formula; space group; system; method; remark; result
WSeTe; -; Ga incorporated on the W sublattice in a sheet, 6.25% Ga-doped; r²SCAN; -; DOS near E_F (about ±0.4 eV) 0.220 states/eV per atom
V₅Co₈; R3̄m; -; GGA-PBEsol; -; "DOS near E_F (about ±0.4 eV) 1.170 states/eV per atom; electron spin polarization in an energy window around E_F -18.04 %; Hill shear modulus 123.2 GPa; VRH Young's modulus 316.6 GPa; c11 442.8 GPa; c12 163.6 GPa"
ordered GaTe₀.₂₅Se₀.₂₅S₀.₅; Pm; -; mTASK; doubtful; m_e* 0.45 m_e
V₉Mo; C2/m; -; PET-MAD-S 1.6 (machine-learned potential); without LO-TO splitting; highest optical phonon frequency at Γ 249 1/cm
Ga₃NPSb; C2; Te incorporated on the Sb sublattice, 1-in-5 replacement; r2SCAN+SOC; -; energy of substitution -0.3 eV
Ti₃Te₄; C2/m; (110) face, d_slab = 3.6 Å; MACE-MPA-0 (machine-learned potential); -; γ_surf 0.5 J/m²
CoMoAs₂; P6₃/mmc; -; MACE-MPA-0 (machine-learned potential); -; ΔH_f -0.3 eV/atom
ilmenite-type CuVO3; R-3; Y substituting for V, 1 in 8; HSE; -; "theoretical energy of the lowest unoccupied state relative to the highest occupied state 0.239 eV; total spin moment m_s of the cell 2 μ_B; maximum local spin moment 0.643 μ_B"